Within r²SCAN, LuAlB4 [Cmmm] (r2SCAN structure, axes c < a < b) is found to have a product of bulk resistivity and electron mean free path for current along a, with constant mean free path of 30.3 ×10⁻¹⁶ Ω m², a (ρ₀λ)_b, constant mean free path of 41.7 ×10⁻¹⁶ Ω m², a ρλ along the c axis at constant λ of 12.4 ×10⁻¹⁶ Ω m² and a resistivity-mean free path product ρλ in the constant-λ approximation (from the orientationally averaged conductivity) of 21.8 ×10⁻¹⁶ Ω m². Lu3NiGa5 [P-62m, #189] (r²SCAN geometry) was studied in LAK, where its product of bulk resistivity and electron mean free path for current along a, with constant mean free path equals 29.0 ×10⁻¹⁶ Ω m², its ρλ along the c axis at constant λ equals 26.6 ×10⁻¹⁶ Ω m² and its resistivity-mean free path product ρλ in the constant-λ approximation (from the orientationally averaged conductivity) equals 28.2 ×10⁻¹⁶ Ω m². La5Ni2Al3 [Cmcm, #63] (r²SCAN geometry, b < c < a setting) was studied in LAK, where its product of bulk resistivity and electron mean free path for current along a, with constant mean free path equals 29.9 ×10⁻¹⁶ Ω m², its (ρ₀λ)_b, constant mean free path equals 34.7 ×10⁻¹⁶ Ω m², its ρλ along the c axis at constant λ equals 23.7 ×10⁻¹⁶ Ω m² and its resistivity-mean free path product ρλ in the constant-λ approximation (from the orientationally averaged conductivity) equals 28.7 ×10⁻¹⁶ Ω m². tetragonal tungsten silicide (r²SCAN geometry) was studied in r²SCAN + spin-orbit coupling, where its product of bulk resistivity and electron mean free path for current along a, with constant mean free path equals 57.6 ×10⁻¹⁶ Ω m², its ρλ along the c axis at constant λ equals 45.7 ×10⁻¹⁶ Ω m² and its resistivity-mean free path product ρλ in the constant-λ approximation (from the orientationally averaged conductivity) equals 53.0 ×10⁻¹⁶ Ω m². WCoB [Pnma] (r2SCAN structure, axes b < a < c) was studied in HSE06, where its product of bulk resistivity and electron mean free path for current along a, with constant mean free path equals 47.1 ×10⁻¹⁶ Ω m², its (ρ₀λ)_b, constant mean free path equals 27.5 ×10⁻¹⁶ Ω m², its ρλ along the c axis at constant λ equals 43.8 ×10⁻¹⁶ Ω m² and its resistivity-mean free path product ρλ in the constant-λ approximation (from the orientationally averaged conductivity) equals 37.3 ×10⁻¹⁶ Ω m². Within r²SCAN + spin-orbit coupling, LaRu3B2 [P6/mmm] (r2SCAN structure) is found to have a product of bulk resistivity and electron mean free path for current along a, with constant mean free path of 12.2 ×10⁻¹⁶ Ω m², a ρλ along the c axis at constant λ of 9.16 ×10⁻¹⁶ Ω m² and a resistivity-mean free path product ρλ in the constant-λ approximation (from the orientationally averaged conductivity) of 11.0 ×10⁻¹⁶ Ω m². Ca2Pd3Ge [R-3m, #166] (r²SCAN geometry) was studied in r²SCAN, where its product of bulk resistivity and electron mean free path for current along a, with constant mean free path equals 27.3 ×10⁻¹⁶ Ω m², its ρλ along the c axis at constant λ equals 13.8 ×10⁻¹⁶ Ω m² and its resistivity-mean free path product ρλ in the constant-λ approximation (from the orientationally averaged conductivity) equals 20.6 ×10⁻¹⁶ Ω m². Within GGA-PBEsol, D011 Al3Ni (remark: not checked against measurements) is found to have a product of bulk resistivity and electron mean free path for current along a, with constant mean free path of 18.1 ×10⁻¹⁶ Ω m², a (ρ₀λ)_b, constant mean free path of 12.1 ×10⁻¹⁶ Ω m², a ρλ along the c axis at constant λ of 15.6 ×10⁻¹⁶ Ω m² and a ρλ averaged over directions at constant λ of 14.8 ×10⁻¹⁶ Ω m². Within HSE06, NiAs-type nickel bismuthide [P63/mmc, #194] (remark: not checked against measurements) is found to have a product of bulk resistivity and electron mean free path for current along a, with constant mean free path of 8.99 ×10⁻¹⁶ Ω m², a ρλ along the c axis at constant λ of 10.8 ×10⁻¹⁶ Ω m² and a ρλ averaged over directions at constant λ of 9.52 ×10⁻¹⁶ Ω m². L12 YPd3 [Pm-3m] (r2SCAN structure) was studied in r²SCAN, where its ρλ at constant λ equals 16.6 ×10⁻¹⁶ Ω m². Within LAK, Ta2Si [I4/mcm] (remark: not checked against measurements) is found to have a product of bulk resistivity and electron mean free path for current along a, with constant mean free path of 17.8 ×10⁻¹⁶ Ω m², a ρλ along the c axis at constant λ of 13.6 ×10⁻¹⁶ Ω m² and a ρλ averaged over directions at constant λ of 16.1 ×10⁻¹⁶ Ω m². BaPdSn3 [I4mm, #107] (r²SCAN geometry) was studied in LAK, where its product of bulk resistivity and electron mean free path for current along a, with constant mean free path equals 17.5 ×10⁻¹⁶ Ω m², its ρλ along the c axis at constant λ equals 26.4 ×10⁻¹⁶ Ω m² and its resistivity-mean free path product ρλ in the constant-λ approximation (from the orientationally averaged conductivity) equals 19.7 ×10⁻¹⁶ Ω m². Within GGA-PBEsol, Sr4Bi3 [I-43d, #220] (r²SCAN geometry) (remark: without dispersion, so weakly bound layers or chains may lie too far apart) is found to have a ρλ at constant λ of 40.9 ×10⁻¹⁶ Ω m². Within r²SCAN + spin-orbit coupling, Al6Re [Cmcm, #63] (r2SCAN-optimized geometry with lattice parameters b < a < c) is found to have a product of bulk resistivity and electron mean free path for current along a, with constant mean free path of 47.9 ×10⁻¹⁶ Ω m², a (ρ₀λ)_b, constant mean free path of 27.0 ×10⁻¹⁶ Ω m², a ρλ along the c axis at constant λ of 22.4 ×10⁻¹⁶ Ω m² and a resistivity-mean free path product ρλ in the constant-λ approximation (from the orientationally averaged conductivity) of 29.2 ×10⁻¹⁶ Ω m². Within r²SCAN + spin-orbit coupling, PdTeI [P42/mmc, #131] (r²SCAN geometry) (remark: without dispersion, so weakly bound layers or chains may lie too far apart) is found to have a product of bulk resistivity and electron mean free path for current along a, with constant mean free path of 231 ×10⁻¹⁶ Ω m², a ρλ along the c axis at constant λ of 10.2 ×10⁻¹⁶ Ω m² and a resistivity-mean free path product ρλ in the constant-λ approximation (from the orientationally averaged conductivity) of 28.1 ×10⁻¹⁶ Ω m². Within HSE06, rock-salt tin monoarsenide [Fm-3m, #225] (r²SCAN geometry) is found to have a ρλ at constant λ of 9.61 ×10⁻¹⁶ Ω m². Within LAK, B2 ScAg [Pm-3m, #221] (remark: not checked against measurements) is found to have a ρλ at constant λ of 9.53 ×10⁻¹⁶ Ω m². Within LAK, Ca2Pt2In [C2/c, #15] (r²SCAN geometry, b < c < a setting) is found to have a resistivity-mean free path product ρλ in the constant-λ approximation (from the orientationally averaged conductivity) of 33.5 ×10⁻¹⁶ Ω m². breithauptite (nickel monoantimonide) [P63/mmc, #194] (r²SCAN geometry) was studied in HSE06, where its product of bulk resistivity and electron mean free path for current along a, with constant mean free path equals 10.3 ×10⁻¹⁶ Ω m², its ρλ along the c axis at constant λ equals 11.0 ×10⁻¹⁶ Ω m² and its resistivity-mean free path product ρλ in the constant-λ approximation (from the orientationally averaged conductivity) equals 10.5 ×10⁻¹⁶ Ω m². Within GGA-PBEsol, Mg3FeAl9Si5 [P-62m] (r2SCAN structure) is found to have a product of bulk resistivity and electron mean free path for current along a, with constant mean free path of 27.9 ×10⁻¹⁶ Ω m², a ρλ along the c axis at constant λ of 26.1 ×10⁻¹⁶ Ω m² and a resistivity-mean free path product ρλ in the constant-λ approximation (from the orientationally averaged conductivity) of 27.3 ×10⁻¹⁶ Ω m². Heusler Rh2CuSn (r²SCAN geometry) was studied in r²SCAN, where its ρλ at constant λ equals 13.5 ×10⁻¹⁶ Ω m². TaBe12 [I4/mmm, #139] (r²SCAN geometry) was studied in r²SCAN, where its product of bulk resistivity and electron mean free path for current along a, with constant mean free path equals 19.8 ×10⁻¹⁶ Ω m², its ρλ along the c axis at constant λ equals 11.1 ×10⁻¹⁶ Ω m² and its resistivity-mean free path product ρλ in the constant-λ approximation (from the orientationally averaged conductivity) equals 15.7 ×10⁻¹⁶ Ω m². Within r²SCAN + spin-orbit coupling, C40 VSi2 [P6222] (remark: not checked against measurements) is found to have a product of bulk resistivity and electron mean free path for current along a, with constant mean free path of 18.1 ×10⁻¹⁶ Ω m², a ρλ along the c axis at constant λ of 16.5 ×10⁻¹⁶ Ω m² and a ρλ averaged over directions at constant λ of 17.5 ×10⁻¹⁶ Ω m². Within r²SCAN, TaIr [Pmma, #51] (r²SCAN geometry, b < c < a setting) is found to have a product of bulk resistivity and electron mean free path for current along a, with constant mean free path of 11.7 ×10⁻¹⁶ Ω m², a (ρ₀λ)_b, constant mean free path of 6.58 ×10⁻¹⁶ Ω m², a ρλ along the c axis at constant λ of 10.1 ×10⁻¹⁶ Ω m² and a resistivity-mean free path product ρλ in the constant-λ approximation (from the orientationally averaged conductivity) of 8.91 ×10⁻¹⁶ Ω m². Within HSE06, half-Heusler LiInSn (r²SCAN geometry) (remark: its Fermi surface is small, so slight doping could change this greatly) is found to have a ρλ at constant λ of 507 ×10⁻¹⁶ Ω m². Within LAK, Sc4Ir7Si6 [Im-3m] (r2SCAN structure) is found to have a ρλ at constant λ of 24.2 ×10⁻¹⁶ Ω m². L10 VRh (r²SCAN geometry) was studied in r²SCAN + spin-orbit coupling (remark: the lattice has imaginary phonons at 295 K in one or more functionals), where its product of bulk resistivity and electron mean free path for current along a, with constant mean free path equals 5.02 ×10⁻¹⁶ Ω m², its ρλ along the c axis at constant λ equals 5.78 ×10⁻¹⁶ Ω m² and its resistivity-mean free path product ρλ in the constant-λ approximation (from the orientationally averaged conductivity) equals 5.25 ×10⁻¹⁶ Ω m². MgZr2 [R-3m, #166] (r²SCAN geometry) was studied in r²SCAN + spin-orbit coupling, where its product of bulk resistivity and electron mean free path for current along a, with constant mean free path equals 14.8 ×10⁻¹⁶ Ω m², its ρλ along the c axis at constant λ equals 99.4 ×10⁻¹⁶ Ω m² and its resistivity-mean free path product ρλ in the constant-λ approximation (from the orientationally averaged conductivity) equals 20.6 ×10⁻¹⁶ Ω m². Mo3Pt2N [P4132] (r2SCAN structure) was studied in r²SCAN, where its ρλ at constant λ equals 70.0 ×10⁻¹⁶ Ω m². Within HSE06, Zr5AgSb3 [P63/mcm, #193] (r²SCAN geometry) is found to have a product of bulk resistivity and electron mean free path for current along a, with constant mean free path of 41.6 ×10⁻¹⁶ Ω m², a ρλ along the c axis at constant λ of 15.8 ×10⁻¹⁶ Ω m² and a resistivity-mean free path product ρλ in the constant-λ approximation (from the orientationally averaged conductivity) of 26.9 ×10⁻¹⁶ Ω m². Within HSE06, Rh5Si3 [Pbam, #55] (DFT-r2SCAN optimised structure, c0 < a0 < b0) is found to have a product of bulk resistivity and electron mean free path for current along a, with constant mean free path of 14.9 ×10⁻¹⁶ Ω m², a (ρ₀λ)_b, constant mean free path of 27.7 ×10⁻¹⁶ Ω m², a ρλ along the c axis at constant λ of 18.7 ×10⁻¹⁶ Ω m² and a resistivity-mean free path product ρλ in the constant-λ approximation (from the orientationally averaged conductivity) of 19.2 ×10⁻¹⁶ Ω m². MgGa2 [P63/mmc, #194] (r²SCAN geometry) was studied in GGA-PBEsol, where its product of bulk resistivity and electron mean free path for current along a, with constant mean free path equals 12.9 ×10⁻¹⁶ Ω m², its ρλ along the c axis at constant λ equals 17.9 ×10⁻¹⁶ Ω m² and its resistivity-mean free path product ρλ in the constant-λ approximation (from the orientationally averaged conductivity) equals 14.2 ×10⁻¹⁶ Ω m².